Calculated properties

At the r2SCAN meta-GGA level, interstitial Cr in ScAl7N8 (Cm) (an ordered alloy) shows a nearest-neighbor Cr-N distance (charge state +4) of 1.75 Å, a nearest-neighbor Cr-N distance (charge state +3) of 1.89 Å, a nearest-neighbor Cr-N distance (charge state +2) of 1.98 Å, a nearest-neighbor Cr-N distance (charge state +1) of 2.03 Å, a nearest-neighbor Cr-N distance (charge state 0) of 2.13 Å and a nearest-neighbor Cr-N distance (charge state -1) of 1.95 Å.

According to r2SCAN meta-GGA, the Cr_i defect in wurtzite GaN (P6_3mc, No. 186) has a nearest-neighbor Cr-N distance (charge state +3) of 2.02 Å, a nearest-neighbor Cr-N distance (charge state +2) of 2.03 Å, a nearest-neighbor Cr-N distance (charge state +1) of 2.03 Å and a nearest-neighbor Cr-N distance (charge state 0) of 1.96 Å.

At the r2SCAN meta-GGA level, the Cr_i defect in hexagonal InN shows a nearest-neighbor Cr-N distance (charge state +3) of 1.90 Å.

According to HSE06 hybrid DFT, the Cr_Al defect in ordered Ga0.125Al0.875N (Cm, No. 8) (ordered alloy, Wyckoff position 4b, coordinated by 4 N at an average distance of 1.89 Å) has a nearest-neighbor Cr-N distance (charge state -1) of 2.03 Å, an off-centre displacement of the Cr atom at charge -1 of 0.05 Å, a nearest-neighbor Cr-N distance (charge state -2) of 2.11 Å and an off-centre displacement of the Cr atom at charge -2 of 0.12 Å.

According to r2SCAN meta-GGA, the Cr_Si defect in β-Si3N4 has a nearest-neighbor Cr-N distance (charge state 0) of 1.80 Å, an off-centre displacement of the Cr atom at charge 0 of 0.07 Å, a nearest-neighbor Cr-N distance (charge state -1) of 1.89 Å, an off-centre displacement of the Cr atom at charge -1 of 0.12 Å, a nearest-neighbor Cr-N distance (charge state -2) of 1.94 Å and an off-centre displacement of the Cr atom at charge -2 of 0.05 Å.